{"compound": "pristine W(110)", "system": "surface W atom (bonded to H and 10 W, and to As of the adsorbate; level with the adsorbate-free surface's top heavy atom; one of 3 alike) beside reacted AsH3 (split into As (on W) and 3 × H (on W)), adsorbate coverage of 0.88 per nm²", "method": "r²SCAN+rVV10", "remark": "other products may be lower", "bond length d(W-H) [angstrom]": 2.02, "length of the shortest tungsten–tungsten bond [angstrom]": 2.69, "longest W–W bond length [angstrom]": 3.29, "W(surface)-As(adsorbate) bond distance [angstrom]": 2.51}